Calculated properties

[DLPNO-CCSD(T)/CBS//B3LYP-D4 plus ωB97M-V/SMD solvation with no outer waters] aqueous equilibrium [Cu(NH3)3]⁺ + NH3 ⇌ [Cu(NH3)4]⁺ (remark: the same calculation in ωB97M-V/SMD missed its lab check; the method's mean absolute error on like measurements is 9.5 log units): log10 of the binding constant at 25 °C = -3.0
[ωB97M-V/C-PCM//B3LYP-D4 with no outer waters] displacement of H2O from [Fe(C3H4N2)(H2O)5]³⁺ by C3H4N2 to form [Fe(C3H4N2)2(H2O)4]³⁺ in aqueous solution, ligand, in any protonation state: pyrazole (remark: the same calculation in ωB97M-V/SMD missed its lab check): log10 of the binding constant at 25 °C = 5.0